optB88-vdW//rev-vdW-DF2 run on Hf(HF)NF3 on Hf/N-terminated HfN(100) (remark: the same calculation in rev-vdW-DF2 missed its lab check) finished: energy of formation from Hf(s), HF(g), NH3(g) and H2(g) = -9.72 eV
PBEsol run on α-cristobalite SiO2(101) with 4.9 single silanols per nm², band of the bend of CH bonded to two C and Hf (mixed with the C-C stretch of CH bonded to two C and Hf; the 4th highest in wavenumber of 6 such; 2 modes per cell) at the reacting site before the step O-Hf(C5H5)(NMe2)(OH)* + H2O → O-Hf(C5H5)(OH)2* + HNMe2 (earlier: HfCp(NMe2)3 binds at O-H and loses NMe2 as HNMe2, then H2O replaces the grafted group's NMe2 with OH, releasing HNMe2), 1.6 nm² cell (remark: such values missed their lab check in r2SCAN+rVV10) finished: intensity-weighted mean harmonic frequency = 1004 cm-1